Calculated properties

B₄Fe₄Pr (P4₂/n) was studied in r2SCAN, where its total magnetization excluding 4f moments equals 0.00 μB per formula unit.
B₂Fe₂Ho (I4/mmm) was studied in r2SCAN, where its total magnetization excluding 4f moments equals 3.12 μB per formula unit, its magnetization excluding 4f moments equals 0.63 T and its spin polarization P at E_F (%, excl. 4f moments) equals 24.
Within r2SCAN, K3ErOs2O9 (P-3m1) is found to have a total magnetization excluding 4f moments of 0.00 μB per formula unit.
Within r2SCAN+U, A-site-ordered perovskite Cu₃Fe₄O₁₂Tb is found to have a total magnetization excluding 4f moments of 0.00 μB per formula unit.
ErIn₂Ni₉ (P4/mbm) was studied in r2SCAN, where its total magnetization excluding 4f moments equals 0.00 μB per formula unit.
Within r2SCAN, Co₃Ge₅Ho₂ (C2/c) is found to have a total magnetization excluding 4f moments of 1.28 μB per formula unit, a magnetization excluding 4f moments of 0.094 T and a spin polarization P at E_F (%, excl. 4f moments) of -10.
Within r2SCAN, Ge₆Mn₆Nd (P6/mmm) is found to have a total magnetization excluding 4f moments of 0.00 μB per formula unit.
Within r2SCAN+U, BaCoEr₂O₅ (Pnma) is found to have a total magnetization excluding 4f moments of 0.00 μB per formula unit.
CrEr₃S₆ (Pnnm) was studied in r2SCAN, where its total magnetization excluding 4f moments equals 3 μB per formula unit and its magnetization excluding 4f moments equals 0.18 T.
Dy₂K₂NpSe₆ (C2/m) was studied in r2SCAN+rVV10, where its total magnetization excluding 4f moments equals 0.00 μB per formula unit.
GaNd₃NiS₇ (P6₃) was studied in r2SCAN, where its total magnetization excluding 4f moments equals 0.00 μB per formula unit.
Within r2SCAN, Er₉Fe₁₀Ge₁₀ (Immm) is found to have a total magnetization excluding 4f moments of 0.00 μB per formula unit.
Sm2Co15Ga2 (R-3m) was studied in r2SCAN, where its total magnetization excluding 4f moments equals 23.81 μB per formula unit, its magnetization excluding 4f moments equals 1.12 T and its spin polarization P at E_F (%, excl. 4f moments) equals -51.
Within r2SCAN, ErFe2Ge2 (I4/mmm) is found to have a total magnetization excluding 4f moments of 5.27 μB per formula unit, a magnetization excluding 4f moments of 0.75 T and a spin polarization P at E_F (%, excl. 4f moments) of -3.
Within r2SCAN, Ge₆HoMn₆ (P6/mmm) is found to have a total magnetization excluding 4f moments of 0.00 μB per formula unit.
Fe₁₅Mn₂Sm₂ (R-3m) was studied in r2SCAN, where its total magnetization excluding 4f moments equals 44.80 μB per formula unit, its magnetization excluding 4f moments equals 1.94 T and its spin polarization P at E_F (%, excl. 4f moments) equals -66.
Within r2SCAN, Co₃P₂Tm (Pmmn) is found to have a total magnetization excluding 4f moments of 1.08 μB per formula unit, a magnetization excluding 4f moments of 0.17 T and a spin polarization P at E_F (%, excl. 4f moments) of 10.
Within r2SCAN, MnSi₂Sm (Cmcm) is found to have a total magnetization excluding 4f moments of 0.00 μB per formula unit.